Simulation summary

Q: What does Boltzmann equation in r2SCAN give for LaGe2O5F (No. 8) (temperature: 300, grain: 20)?
A: The mean lattice thermal conductivity at 300 K by the Boltzmann equation in r2SCAN is 3.03 W/(m K), the lattice thermal conductivity in its worst direction at 300 K by the Boltzmann equation in r2SCAN is 2.47 W/(m K), the ratio of the best direction's lattice thermal conductivity to the worst's at 300 K by the Boltzmann equation in r2SCAN is 1.52, the mean width of the phonons, as a share of their frequency, at 300 K by the Boltzmann equation in r2SCAN is 4.5 %, the share of the lattice thermal conductivity that is tunnelling between modes at 300 K by the Boltzmann equation in r2SCAN is 15 % and the lattice thermal conductivity in r2SCAN at 300 K in grains of 20 nm is 1.9 W/(m K).

Task: estimate the Boltzmann equation in r2SCAN result for CaNb2S4 (calcium niobium sulfide) (No. 57) (temperature: 300).
Answer: mean lattice thermal conductivity at 300 K by the Boltzmann equation in r2SCAN 6.13 W/(m K), lattice thermal conductivity in r2SCAN at 300 K in the worst direction 1.95 W/(m K), ratio of the lattice thermal conductivity in r2SCAN at 300 K in the best direction to that in the worst 4.7, mean width of the phonons, as a share of their frequency, in r2SCAN at 300 K 0.8 % and share of the lattice thermal conductivity that is tunnelling between modes at 300 K by the Boltzmann equation in r2SCAN 3 %

Task: estimate the Boltzmann equation in r2SCAN result for ZrSn2O6 (zirconium tin oxide) (No. 58) (temperature: 300, grain: 20).
Answer: mean lattice thermal conductivity at 300 K by the Boltzmann equation in r2SCAN 26.54 W/(m K), lattice thermal conductivity in its worst direction at 300 K by the Boltzmann equation in r2SCAN 19.55 W/(m K), ratio of the best direction's lattice thermal conductivity to the worst's at 300 K by the Boltzmann equation in r2SCAN 1.89, mean width of the phonons, as a share of their frequency, at 300 K by the Boltzmann equation in r2SCAN 1.1 %, share of the lattice thermal conductivity that is tunnelling between modes at 300 K by the Boltzmann equation in r2SCAN 4 % and lattice thermal conductivity in r2SCAN at 300 K in grains of 20 nm 8.5 W/(m K)

Task: estimate the Boltzmann equation in r2SCAN result for chalcopyrite-type CuPN2.
Answer: mean lattice thermal conductivity at 300 K by the Boltzmann equation in r2SCAN 14.43 W/(m K)